Simulation summary

At the ωB97M-V/SMD//B3LYP-D4 with 12 explicit outer waters level, the aqueous-phase conversion of [WO$_{2}$(C$_{2}$HO$_{4}$)(C$_{2}$O$_{4}$)(OH)]²⁻ to [WO(C$_{2}$O$_{4}$)$_{3}$]²⁻ with uptake of one C$_{2}$H$_{2}$O$_{4}$ and release of 2 H$_{2}$O (ligand, in any protonation state: oxalate) (remark: not checked against measurements, and ωB97M-V/SMD's mean absolute error on binding constants is 2.5 log units) shows a log10(K$_{eq}$) at T = 25 °C of -4.0 and a standard reaction Gibbs energy at 25 °C of 23.1 kJ mol⁻¹. At the PBE0-D3(BJ)/SMD//B3LYP-D4 with no outer waters level, the binding of neutral C₂H₂O₄ to [WO(OH)₃(H₂O)₂] in water yielding [WO(C₂O₄)(OH)(H₂O)₂] and 2 H₂O (ligand, in any protonation state: oxalate) (remark: not checked against measurements, and ωB97M-V/SMD's mean absolute error on binding constants is 9.3 log units) shows a log10(K$_{eq}$) at T = 25 °C of 10.1. According to r²SCAN-D4/SMD//B3LYP-D4 with no outer waters, the aqueous equilibrium [Zr(OH)4(H2O)2] + C6H15NO3 ⇌ [Zr(C6H12NO3)(OH)(H2O)] + 4 H2O (ligand, in any protonation state: triethanolamine) (remark: not checked against measurements, and ωB97M-V/SMD's mean absolute error on binding constants is 9.3 log units) has a log10(K$_{eq}$) at T = 25 °C of 7.2. According to ωB97M-V/C-PCM//B3LYP-D4 with no outer waters, [Zr(C$_{5}$H$_{7}$O$_{2}$)(OH)(H$_{2}$O)$_{4}$]²⁺ + C$_{5}$H$_{8}$O$_{2}$ ⇌ [Zr(C$_{5}$H$_{7}$O$_{2}$)$_{2}$(H$_{2}$O)$_{4}$]²⁺ + H$_{2}$O in water (ligand, in any protonation state: acetylacetonate) (remark: not checked against measurements, and ωB97M-V/SMD's mean absolute error on binding constants is 9.3 log units) has a log10(K$_{eq}$) at T = 25 °C of 7.0.